With HSE06, we obtain for Bi on Si's site next to C on Si's site in diamond cubic Si (Fd-3m) (in its lowest form at each charge) a relaxation volume (charge +1, Fermi level at the valence band top) of -7.9 Å³, a relaxation volume (charge +1, Fermi level at the conduction band bottom) of -10.7 Å³, a slope of the formation energy with tensile biaxial strain in the (001) plane (charge +1, Fermi level at the valence band top) of 61 meV/%, a slope of the formation energy with tensile strain under uniaxial stress along [110] (charge +1, Fermi level at the valence band top, minimum over orientations) of 19 meV/% and a slope of the formation energy with tensile strain under uniaxial stress along [110] (charge +1, Fermi level at the valence band top, maximum over orientations) of 38 meV/%. With HSE06, we obtain for an interstitial hydrogen atom paired with substitutional beryllium on the gallium site in monoclinic Ga2O3 (in its lowest form at each charge) (remark: not checked against measurements) a relaxation volume (charge +1, Fermi level at the valence band top) of -4.2 Å³ and a relaxation volume (charge +1, Fermi level at the conduction band bottom) of 3.2 Å³. Calculations on an interstitial hydrogen atom paired with substitutional calcium on the lanthanum site in rhombohedral AlLaO3 (R-3c) (in its lowest form at each charge) with DD-r2SCAN (remark: rough, as the host's stress is far from linear; the pair may not be bound; not checked against measurements) yield a relaxation volume (charge -2, Fermi level at the valence band top) of 4.8 Å³, a relaxation volume (charge -2, Fermi level at the conduction band bottom) of 7.5 Å³, a slope of the formation energy with tensile biaxial strain in the (001) plane (charge -2, Fermi level at the valence band top) of -25 meV/%, a slope of the formation energy with tensile strain under uniaxial stress along [100] (charge -2, Fermi level at the valence band top, minimum over orientations) of -124 meV/% and a slope of the formation energy with tensile strain under uniaxial stress along [100] (charge -2, Fermi level at the valence band top, maximum over orientations) of 56 meV/%. With r²SCAN, we obtain for the rearranged defect that replaces one Zr with B in ZrSi2 (Cmcm) a relaxation volume (216-site supercell) of -9.2 Å³, a distance from the defect atom to the nearest Si atom of 2.07 Å and a Bader charge of the B defect atom of -1.83 e.